Computed values

## wurtz-stannite Cu2MgSiS4
r2SCAN, harmonic results
softest optical mode frequency at the Γ point (r2SCAN, negative for an unstable mode): 62 cm-1
highest q = 0 phonon frequency from the analytic part of the r2SCAN dynamical matrix: 516 cm-1
r2SCAN minimum phonon frequency ω_min over cell-doubling modes (< 0 if imaginary): 57 cm-1
r2SCAN imaginary soft-mode frequency (most negative value, 0 if none): 0 cm-1
highest lattice vibrational frequency from the r2SCAN meta-GGA: 550 cm-1
mean vibrational frequency from the r²SCAN functional: 246 cm-1

## Ag2CdGeTe2Se2 (space group C2)
r2SCAN+rVV10, harmonic results
softest optical mode frequency at the Γ point (r2SCAN, negative for an unstable mode): 25 cm-1
highest q = 0 phonon frequency from the analytic part of the r2SCAN dynamical matrix: 260 cm-1
r2SCAN minimum phonon frequency ω_min over cell-doubling modes (< 0 if imaginary): 11 cm-1
highest lattice vibrational frequency from the r2SCAN meta-GGA: 269 cm-1
mean vibrational frequency from the r²SCAN functional: 117 cm-1
edge wavenumber ratio ν_high/ν_low for the first gap in the r2SCAN lattice vibration spectrum (1 in the absence of a gap): 1.22

## Bi4(P2Se6)3 (space group P21/c)
r2SCAN+rVV10, harmonic results
softest optical mode frequency at the Γ point (r2SCAN, negative for an unstable mode): 16 cm-1
highest q = 0 phonon frequency from the analytic part of the r2SCAN dynamical matrix: 479 cm-1
r2SCAN minimum phonon frequency ω_min over cell-doubling modes (< 0 if imaginary): 10 cm-1
r2SCAN imaginary soft-mode frequency (most negative value, 0 if none): 0 cm-1
highest lattice vibrational frequency from the r2SCAN meta-GGA: 479 cm-1
mean vibrational frequency from the r²SCAN functional: 174 cm-1

## LiPbI3 (space group Cmc21)
r2SCAN+rVV10, harmonic results
softest optical mode frequency at the Γ point (r2SCAN, negative for an unstable mode): 17 cm-1
highest q = 0 phonon frequency from the analytic part of the r2SCAN dynamical matrix: 304 cm-1
r2SCAN minimum phonon frequency ω_min over cell-doubling modes (< 0 if imaginary): 3 cm-1
r2SCAN imaginary soft-mode frequency (most negative value, 0 if none): 0 cm-1
highest lattice vibrational frequency from the r2SCAN meta-GGA: 325 cm-1
mean vibrational frequency from the r²SCAN functional: 103 cm-1

## Ba(BF4)F (space group Pmn21)
r2SCAN, harmonic results
softest optical mode frequency at the Γ point (r2SCAN, negative for an unstable mode): -14 cm-1
highest q = 0 phonon frequency from the analytic part of the r2SCAN dynamical matrix: 1167 cm-1
r2SCAN minimum phonon frequency ω_min over cell-doubling modes (< 0 if imaginary): 19 cm-1
highest lattice vibrational frequency from the r2SCAN meta-GGA: 1246 cm-1

## CuCd2AlS4 (space group Cm)
r2SCAN, harmonic results
softest optical mode frequency at the Γ point (r2SCAN, negative for an unstable mode): 44 cm-1
highest q = 0 phonon frequency from the analytic part of the r2SCAN dynamical matrix: 446 cm-1
r2SCAN minimum phonon frequency ω_min over cell-doubling modes (< 0 if imaginary): 9 cm-1
r2SCAN imaginary soft-mode frequency (most negative value, 0 if none): 0 cm-1
highest lattice vibrational frequency from the r2SCAN meta-GGA: 467 cm-1
mean vibrational frequency from the r²SCAN functional: 207 cm-1

## YScO3 (space group Pnma)
r2SCAN, harmonic results
softest optical mode frequency at the Γ point (r2SCAN, negative for an unstable mode): 96 cm-1
highest q = 0 phonon frequency from the analytic part of the r2SCAN dynamical matrix: 667 cm-1
r2SCAN minimum phonon frequency ω_min over cell-doubling modes (< 0 if imaginary): 43 cm-1
r2SCAN imaginary soft-mode frequency (most negative value, 0 if none): 0 cm-1
highest lattice vibrational frequency from the r2SCAN meta-GGA: 705 cm-1
mean vibrational frequency from the r²SCAN functional: 340 cm-1

## HgCd3S4 (space group P-43m)
r2SCAN+rVV10, harmonic results
softest optical mode frequency at the Γ point (r2SCAN, negative for an unstable mode): 31 cm-1
highest q = 0 phonon frequency from the analytic part of the r2SCAN dynamical matrix: 290 cm-1
r2SCAN minimum phonon frequency ω_min over cell-doubling modes (< 0 if imaginary): 25 cm-1
r2SCAN imaginary soft-mode frequency (most negative value, 0 if none): 0 cm-1
highest lattice vibrational frequency from the r2SCAN meta-GGA: 301 cm-1
mean vibrational frequency from the r²SCAN functional: 169 cm-1